[HSE06] Ga₃Ba₂Si in P-6m2, (11-20) slab, 6.5 Å film: near-Fermi-level density of states (DOS, window half-width ≈ 0.2 eV) = 0.544 states/eV per atom
[HISS] U₂SbN₂ in I4/mmm: near-Fermi-level density of states (DOS, window half-width ≈ 0.4 eV) = 0.406 states/eV per atom, spin polarisation in the vicinity of the Fermi level = 65.57 %, maximum site-projected spin moment = 1.416 μ_B
[vdW-DF3-opt2] A15 IrCr₃: near-Fermi-level density of states (DOS, window half-width ≈ 0.4 eV) = 1.381 states/eV per atom
[v2-sregTM] Ag4Al3 in Immm, (100) surface, 4.6 Å film (remark: doubtful): near-Fermi-level density of states (DOS, window half-width ≈ 0.2 eV) = 0.490 states/eV per atom
[r²SCAN] YAu4Sn in P4/mmm: computed VBM–CBM gap = 0.00 eV
[LDA] Ga₃Pb₃Ge₂SbO₁₄ in P321: computed largest gap near E_F = 2.506 eV, computed highest occupied to lowest unoccupied eigenvalue gap = 2.506 eV
[HSE06] CoPtCuAl5, (110) film, about 8 Å thick, with In for the outermost Al: computed VBM–CBM gap = 0.00 eV
[HISS] ZnSn₄MgO₆ in Cm, 2D slab, 1 layer: computed min. direct gap = 3.583 eV